Computed values

compound; space group; system; method; remark; result; measured
BaSrSbCl; No. 160; -; HISS; -; calculated band gap E_g 1.79 eV; -
ordered ScP₀.₅As₀.₅ (112̄0); No. 166; 3.8-Å-thick slab; PBEsol; -; γ_surf 1.37 J/m2; -
AuCuIn₂Te₄; No. 121; -; r2SCAN; -; "a-axis length 6.345 Å; unit-cell edge length c 12.64 Å"; -
CdI₂ (cadmium diiodide); No. 166; freestanding sheet, 4-layer stack; r2SCAN+D3(BJ); -; E_vac − E_CBM 3.81 eV; -
Sc₅Ru₄Au; No. 123; -; PET-MAD-S 1.6 (machine-learned potential); -; formation energy -0.70 eV/atom; -
WNiAl₂; No. 225; Cu_Ni, 1 of 8 replaced; PBEsol; -; substitutional energy 0.57 eV; -
YSc₃In₂N₆; No. 156; O_N (site 1 of 6), 1 of 24 replaced; r2SCAN; doubtful; substitutional energy -2.95 eV; -
Hf₂TiMoN₂; No. 38; S_N (next to 4 Hf, 1 Mo and 1 Ti), 1 of 8 replaced; HSE06; -; substitutional energy 2.36 eV; -
Ga4AlP2As3; Imm2; Ge substituting for As (site 2 of 3), 1 in 15; r2SCAN; -; "a-axis length 3.952 Å; b-axis length 3.941 Å; unit-cell edge length c 27.98 Å; average bond length at the dopant site (4 nearest neighbors) 2.409 Å; lattice volume change on a per-atom basis 0.131 %"; -
Ir₂CoNi; No. 139; Zn_Co, 11.1% Zn substitution; r2SCAN; -; "N(E) within ~0.4 eV of E_F 1.024 states/eV per atom; spin polarization near the Fermi level 9.42 %; largest on-site spin moment 2.050 Bohr magnetons"; -
Rh4NiIn5; P4/mmm; -; MACE-MPA-0 (machine-learned potential); without LO-TO splitting; highest optical phonon frequency at Γ 175 cm-1; -
SrCa₂Mg₉; No. 166; Y_Ca, 1 of 8 replaced; PBEsol; -; "a-axis length 6.198 Å; unit-cell edge length c 29.54 Å; average bond length at the dopant site (16 nearest neighbors) 3.627 Å; lattice volume change on a per-atom basis -0.615 %"; -
NaSrBi; -; film, in (101̄0) orientation,, ~7 Å thick, indexed on the ordered crystal's axes; EV93; -; E_vac − E_CBM 2.58 eV; -
Sc₂PdAu; No. 123; -; HSE06; -; calculated band gap E_g 0.00 eV; -
ScAgGa; No. 187; Ag_Ga (q = 0), supercell size: 36 atoms; r2SCAN; -; "avg. 1NN radial relaxation around the defect (+ outward, − inward) 0.078 Å; maximum atomic displacement in the host lattice 0.206 Å"; -
NiAs-type PtSn; -; -; LAK; -; N(E) within ~0.4 eV of E_F 0.348 states/eV per atom; -
AlAs (aluminium arsenide); -; Bi_As, 6.25% Bi substitution; HSE06; -; "calculated widest gap in the density of states around E_F 1.772 eV; calculated HOMO-LUMO energy gap ΔE_HL 1.772 eV"; undoped AlAs (F-43m): band gap 2.17 eV (300 K)
Nb6Al7; R-3m; -; r2SCAN; -; N(E) within ~0.4 eV of E_F 0.569 states/eV per atom; -
Pt7Ni2; P-31m; -; r2SCAN; -; average volume per atom 14.6 Å³ per atom; -
NiMoO₄ (nickel(II) molybdate); No. 63; (110) surface plane, 14.1-Å-thick slab; PBEsol; -; γ_surf 2.14 J/m2; -
InAl3N4; P21; Si substituting for N (site 1 of 4), 1 in 16; GW (G₀W₀@r2SCAN); doubtful; calculated widest gap in the density of states around E_F 1.317 eV; -
RuTlF₆ (112̄0); No. 166; 11.6-Å-thick slab; HISS; -; calculated band gap E_g 3.69 eV; -
Rb3KNa2Bi2; P3m1; Sn substituting for Bi (site 1 of 2), 1 in 8; PBEsol; doubtful: the moment doesn't fit the electron count, so bands are partly filled on this k-mesh; "net spin magnetization integrated over the cell 1.25 Bohr magnetons; largest on-site spin moment 0.452 Bohr magnetons"; -
Ba₃SiO₅ (tribarium silicate); No. 140; -; HISS; -; "calculated widest gap in the density of states around E_F 5.673 eV; calculated HOMO-LUMO energy gap ΔE_HL 5.673 eV"; -
Y2TiNbSi2; P-4m2; neutral Ti vacancy, 24-atom cell; PBEsol; -; "N(E) within ~0.4 eV of E_F 0.991 states/eV per atom; net spin magnetization integrated over the cell 0.000 Bohr magnetons; largest on-site spin moment 0.000 Bohr magnetons"; -
SiO2; P1; Sb substituting for Si (site 1 of 4), 1 in 16; HSE06; -; "calculated widest gap in the density of states around E_F 3.362 eV; calculated HOMO-LUMO energy gap ΔE_HL 2.182 eV; net spin magnetization integrated over the cell 1 Bohr magnetons; largest on-site spin moment 0.207 Bohr magnetons"; undoped SiO2 (quartz, P3121): band gap 9.0 eV (approximate)
SrAu₂AgZn₂ (101̄0); No. 164; 3.9-Å-thick slab; r2SCAN; -; "average nearest-neighbor distance 2.705 Å; film thickness (nucleus to nucleus) 2.477 Å; minimum interatomic distance 2.615 Å"; -
6R-tantalum disulphide; -; I_S (site 4 of 4), 1 of 16 replaced; HSE06+D3(BJ); doubtful: this method may have relaxed the cell to another structure than the given one; N(E) within ~0.4 eV of E_F 0.356 states/eV per atom; -
Ti₅Rh₄Pt (110); No. 123; 6.1-Å-thick slab; HSEsol; doubtful: it includes the strain energy of another functional's geometry; γ_surf 2.24 J/m2; -
Ca₂AgIn (110); No. 51; 9.1-Å-thick slab; SevenNet-0 (machine-learned potential); -; γ_surf 0.50 J/m2; -
ordered Mg₀.₅Cd₀.₅S (010); No. 8; 6.1-Å-thick slab; TASK; -; E_vac − E_CBM 2.31 eV; -
ThPbI₆; No. 163; Cl_I, 1 of 24 replaced; HSE06; -; "calculated widest gap in the density of states around E_F 3.055 eV; calculated HOMO-LUMO energy gap ΔE_HL 3.055 eV"; -